DFT results

1. amorphous AlSiOxNy (Al:Si = 51:49, O:N = 72:28): HSE06 (remark: a learned potential made the glass) theoretical bandgap with tail states 4.392 eV
2. amorphous AlSiOxNy (Al:Si = 50:50, O:N = 88:12): r2SCAN (remark: a learned potential made the glass) theoretical bandgap with tail states 3.931 eV
3. amorphous SiMgOxNy (Si:Mg = 64:36, O:N = 88:12): HSE06 (remark: a learned potential made the glass) theoretical bandgap with tail states 4.597 eV
4. amorphous SiTaScOxNy (Si:Ta:Sc = 86:9:5, O:N = 80:20): HSE06 (remark: a learned potential made the glass) theoretical bandgap with tail states 4.101 eV
5. amorphous Mg43Si31Al26 oxide: HSE06 (remark: a learned potential made the glass) theoretical bandgap with tail states 4.953 eV
6. amorphous SiYTiOxNy (Si:Y:Ti = 49:42:9, O:N = 86:14): HSE06 (remark: a learned potential made the glass) theoretical bandgap with tail states 3.810 eV
7. amorphous SiMgOxNy (Si:Mg = 55:45, O:N = 68:32): HSE06 (remark: a learned potential made the glass) theoretical bandgap with tail states 4.282 eV
8. amorphous SiAlOxNy (Si:Al = 80:20, O:N = 68:32): r2SCAN (remark: a learned potential made the glass) theoretical bandgap with tail states 3.786 eV